Computed values

| crystal | symmetry | functional | max. Γ phonon freq. (computed cell) [cm-1] |
|---|---|---|---|
| monoclinic bismuth telluride Bi2Te3 | C2/m | r2SCAN+D3(BJ) | 146.0 |